Relaxed structures from a DFT study of these cases:
- the reaction Sn(HCOO)2* + F* + HCOOH(g) → Sn(HCOO)3* + HF(g) at a top Sn atom (originally bonded to 5 O and 1 F) on fluorinated rutile SnO2(110), with 9.3 F per nm²
- the reaction Sn(HCOO)3* + F* → Sn vacancy + SnF(HCOO)3(g) at a top Sn atom (originally bonded to 5 O and 1 F) on fluorinated rutile SnO2(110), with 9.3 F per nm²
- the reaction Sn* + 4 F* → Sn vacancy + SnF4(g) at a top Sn atom (originally bonded to 5 O and 1 F) on fluorinated rutile SnO2(110), with 9.3 F per nm²
- the reaction Sn* + 4 F* + 3 HCOOH(g) → Sn vacancy + SnF(HCOO)3(g) + 3 HF(g) at a top Sn atom (originally bonded to 5 O and 1 F) on fluorinated rutile SnO2(110), with 9.3 F per nm²
- a top Sn atom (originally bonded to 5 O and 1 F) carrying 2 HCOO (the surface has 2 F fewer) on fluorinated rutile SnO2(110), with 9.3 F per nm²
- a top Sn atom (originally bonded to 5 O and 1 F) carrying 3 HCOO (the surface has 3 F fewer) on fluorinated rutile SnO2(110), with 9.3 F per nm²

They can include metastable forms and reference structures, such as a clean host or a free molecule. Learned potentials proposed many of the starting structures, and made any amorphous part.

A slab (C3F21H3O90Sn48), relaxed in r2SCAN+rVV10 with the first 78 atoms held:
165
Lattice="11.7086 0 0 4.0184 10.9974 0 0 0 35" pbc="T T F"
F 2.622 1.834 6.001
F 5.241 3.667 6.001
F 7.865 5.499 6.001
F 10.487 7.33 6.001
F 13.108 9.16 6
F 4.019 10.996 6
F 7.162 0.92 6.77
F 9.783 2.751 6.77
F 12.404 4.586 6.769
F 3.317 6.419 6.77
F 5.939 8.251 6.77
F 8.559 10.085 6.769
Sn 11.705 0.003 7.896
Sn 2.618 1.837 7.897
Sn 5.239 3.67 7.898
Sn 7.86 5.502 7.898
Sn 10.481 7.336 7.897
Sn 13.102 9.168 7.897
O 9.626 0.187 8.003
O 4.697 1.655 8.011
O 12.247 2.02 8.004
O 7.318 3.487 8.01
O 3.159 3.853 8.006
O 9.939 5.321 8.011
O 5.781 5.686 8.006
O 12.56 7.154 8.012
O 8.402 7.519 8.005
O 3.473 8.987 8.01
O 11.023 9.352 8.005
O 6.094 10.82 8.011
Sn 5.851 0.004 8.1
Sn 8.472 1.837 8.101
Sn 11.093 3.67 8.098
Sn 13.714 5.503 8.1
Sn 4.627 7.336 8.1
Sn 7.248 9.169 8.099
O 7.161 0.921 9.353
O 9.782 2.755 9.352
O 12.402 4.587 9.352
O 3.316 6.42 9.352
O 5.937 8.254 9.352
O 8.558 10.087 9.352
O 11.704 0.006 9.982
O 2.617 1.838 9.983
O 5.239 3.671 9.983
O 7.86 5.503 9.983
O 10.481 7.336 9.983
O 13.102 9.17 9.983
Sn 1.308 0.92 11.277
Sn 3.929 2.753 11.277
Sn 6.55 4.586 11.278
Sn 9.171 6.419 11.278
Sn 11.792 8.252 11.277
Sn 14.413 10.085 11.277
O 9.217 0.772 11.363
Sn 7.162 0.921 11.416
O 5.106 1.071 11.364
O 11.839 2.604 11.364
Sn 9.783 2.753 11.415
O 7.727 2.903 11.363
O 2.751 4.437 11.364
Sn 12.404 4.586 11.414
O 10.348 4.736 11.364
O 5.373 6.27 11.362
Sn 3.317 6.42 11.415
O 12.969 6.569 11.362
O 7.994 8.103 11.363
Sn 5.938 8.252 11.415
O 3.882 8.402 11.363
O 10.614 9.936 11.362
Sn 8.559 10.085 11.415
O 6.503 10.235 11.362
O 11.706 0.004 12.594
O 2.618 1.837 12.595
O 5.239 3.671 12.595
O 7.86 5.504 12.595
O 10.482 7.336 12.595
O 13.102 9.169 12.594
O 7.168 0.908 13.411
O 9.775 2.736 13.465
O 12.406 4.576 13.456
O 3.32 6.414 13.458
O 5.945 8.247 13.455
O 8.58 10.088 13.463
Sn 2.623 1.838 14.629
Sn 5.25 3.66 14.644
Sn 7.857 5.496 14.635
Sn 10.487 7.332 14.628
Sn 13.103 9.17 14.633
Sn 4.017 10.995 14.631
O 9.667 0.143 14.693
O 4.662 1.693 14.673
O 12.274 1.983 14.717
O 7.297 3.532 14.659
O 3.186 3.822 14.719
O 9.915 5.352 14.7
O 5.802 5.654 14.711
O 12.543 7.179 14.69
O 8.427 7.477 14.721
O 3.457 9.013 14.689
O 11.052 9.299 14.695
O 6.071 10.852 14.695
Sn 5.894 0.031 14.792
Sn 8.434 1.807 14.786
Sn 11.082 3.659 14.759
Sn 13.714 5.498 14.774
Sn 4.632 7.335 14.776
Sn 7.261 9.174 14.752
O 7.152 0.944 16.034
O 9.757 2.75 16.068
O 12.379 4.588 16.066
O 3.313 6.427 16.072
O 5.945 8.276 16.068
O 8.561 10.104 16.054
O 11.697 0.003 16.715
O 2.659 1.794 16.71
O 5.28 3.642 16.724
O 7.881 5.429 16.72
O 10.49 7.341 16.708
O 13.132 9.139 16.703
Sn 1.317 0.914 17.947
Sn 9.177 6.41 17.934
Sn 11.797 8.272 17.947
O 11.836 2.549 18.035
Sn 3.955 2.731 17.957
O 2.763 4.384 18.011
Sn 6.568 4.557 18.01
O 5.418 6.239 18.03
O 8.047 8.092 18.027
Sn 14.401 10.086 17.958
Sn 9.737 2.705 18.099
Sn 12.398 4.57 18.142
O 10.303 4.73 18.1
Sn 3.326 6.404 18.144
O 12.938 6.596 18.072
Sn 5.957 8.25 18.146
O 3.871 8.438 18.079
O 10.694 9.972 18.102
Sn 8.615 10.109 18.082
O 6.525 10.276 18.114
O 9.166 0.7 18.182
O 5.133 1.092 18.231
O 7.679 2.868 18.313
Sn 7.16 0.895 19.104
F 0.006 0.01 19.302
F 2.592 1.856 19.296
F 5.108 3.827 19.284
F 7.866 5.579 19.293
F 10.471 7.346 19.291
F 13.118 9.145 19.31
F 12.427 4.542 20.049
F 3.337 6.383 20.048
O 10.011 2.733 20.143
F 5.994 8.234 20.054
O 8.606 9.894 20.146
O 6.035 1.784 20.617
O 8.604 1.067 20.746
O 10.766 10.325 20.66
C 9.634 9.87 20.897
C 9.462 1.945 20.969
O 7.295 3.568 21.194
C 6.368 2.801 21.362
H 9.479 9.38 21.867
H 9.82 2.041 22
H 5.668 2.915 22.209

A slab (C3F21H3O90Sn48), relaxed in r2SCAN+rVV10 with the first 78 atoms held:
165
Lattice="11.7086 0 0 4.0184 10.9974 0 0 0 35" pbc="T T F"
F 2.622 1.834 6.001
F 5.241 3.667 6.001
F 7.865 5.499 6.001
F 10.487 7.33 6.001
F 13.108 9.16 6
F 4.019 10.996 6
F 7.162 0.92 6.77
F 9.783 2.751 6.77
F 12.404 4.586 6.769
F 3.317 6.419 6.77
F 5.939 8.251 6.77
F 8.559 10.085 6.769
Sn 11.705 0.003 7.896
Sn 2.618 1.837 7.897
Sn 5.239 3.67 7.898
Sn 7.86 5.502 7.898
Sn 10.481 7.336 7.897
Sn 13.102 9.168 7.897
O 9.626 0.187 8.003
O 4.697 1.655 8.011
O 12.247 2.02 8.004
O 7.318 3.487 8.01
O 3.159 3.853 8.006
O 9.939 5.321 8.011
O 5.781 5.686 8.006
O 12.56 7.154 8.012
O 8.402 7.519 8.005
O 3.473 8.987 8.01
O 11.023 9.352 8.005
O 6.094 10.82 8.011
Sn 5.851 0.004 8.1
Sn 8.472 1.837 8.101
Sn 11.093 3.67 8.098
Sn 13.714 5.503 8.1
Sn 4.627 7.336 8.1
Sn 7.248 9.169 8.099
O 7.161 0.921 9.353
O 9.782 2.755 9.352
O 12.402 4.587 9.352
O 3.316 6.42 9.352
O 5.937 8.254 9.352
O 8.558 10.087 9.352
O 11.704 0.006 9.982
O 2.617 1.838 9.983
O 5.239 3.671 9.983
O 7.86 5.503 9.983
O 10.481 7.336 9.983
O 13.102 9.17 9.983
Sn 1.308 0.92 11.277
Sn 3.929 2.753 11.277
Sn 6.55 4.586 11.278
Sn 9.171 6.419 11.278
Sn 11.792 8.252 11.277
Sn 14.413 10.085 11.277
O 9.217 0.772 11.363
Sn 7.162 0.921 11.416
O 5.106 1.071 11.364
O 11.839 2.604 11.364
Sn 9.783 2.753 11.415
O 7.727 2.903 11.363
O 2.751 4.437 11.364
Sn 12.404 4.586 11.414
O 10.348 4.736 11.364
O 5.373 6.27 11.362
Sn 3.317 6.42 11.415
O 12.969 6.569 11.362
O 7.994 8.103 11.363
Sn 5.938 8.252 11.415
O 3.882 8.402 11.363
O 10.614 9.936 11.362
Sn 8.559 10.085 11.415
O 6.503 10.235 11.362
O 11.706 0.004 12.594
O 2.618 1.837 12.595
O 5.239 3.671 12.595
O 7.86 5.504 12.595
O 10.482 7.336 12.595
O 13.102 9.169 12.594
O 7.168 0.906 13.415
O 12.413 4.579 13.449
O 9.774 2.732 13.457
O 3.318 6.412 13.458
O 5.947 8.247 13.454
O 8.579 10.086 13.461
Sn 11.706 0 14.627
Sn 2.624 1.833 14.613
O 7.302 3.523 14.639
Sn 10.489 7.331 14.612
Sn 13.104 9.169 14.628
O 9.664 0.143 14.69
O 4.669 1.702 14.698
O 12.275 1.983 14.703
Sn 5.264 3.669 14.679
Sn 11.082 3.662 14.737
O 3.195 3.818 14.748
O 9.903 5.352 14.715
Sn 7.844 5.487 14.671
O 5.798 5.658 14.693
O 12.547 7.18 14.678
O 8.424 7.471 14.748
O 3.456 9.016 14.683
O 11.052 9.303 14.685
O 6.068 10.846 14.679
Sn 5.895 0.031 14.788
Sn 8.433 1.805 14.784
Sn 2.01 5.499 14.781
Sn 4.631 7.338 14.768
Sn 7.257 9.17 14.754
O 7.156 0.937 16.048
O 9.768 2.741 16.043
O 12.355 4.603 16.04
O 8.552 10.126 16.039
O 3.323 6.44 16.071
O 5.936 8.269 16.071
O 2.641 1.755 16.676
O 10.514 7.359 16.674
O 13.134 9.142 16.697
O 15.718 10.993 16.711
O 5.347 3.676 16.784
O 7.815 5.391 16.782
Sn 9.179 6.429 17.84
Sn 1.308 0.91 17.948
Sn 3.924 2.744 17.851
O 2.706 4.4 17.888
Sn 11.803 8.274 17.942
Sn 14.414 10.068 17.949
O 11.844 2.55 18.012
O 8.049 8.128 17.968
Sn 9.765 2.711 18.061
Sn 12.383 4.589 18.117
O 10.308 4.735 18.055
O 5.423 6.233 18.13
Sn 3.325 6.383 18.144
O 12.936 6.61 18.064
O 3.876 8.423 18.091
O 10.687 9.966 18.078
Sn 8.598 10.119 18.06
O 6.512 10.28 18.111
O 9.19 0.696 18.155
O 5.13 1.099 18.23
Sn 5.966 8.243 18.151
O 7.715 2.84 18.273
Sn 6.566 4.555 18.3
Sn 7.165 0.905 18.938
F 2.59 1.869 19.249
F 10.468 7.364 19.246
F 11.701 0.012 19.305
F 4.767 3.833 19.277
F 8.013 5.792 19.315
F 13.11 9.165 19.31
F 12.43 4.537 20.026
F 3.277 6.358 20.049
O 10.039 2.761 20.113
F 6.016 8.278 20.061
O 8.585 9.924 20.131
O 6.176 2.027 20.541
O 6.776 4.203 20.48
O 10.71 10.533 20.601
O 8.588 1.131 20.688
C 9.515 1.926 20.912
C 9.611 10.009 20.869
C 6.399 3.154 21.051
H 9.947 1.928 21.922
H 9.508 9.558 21.864
H 6.236 3.235 22.136
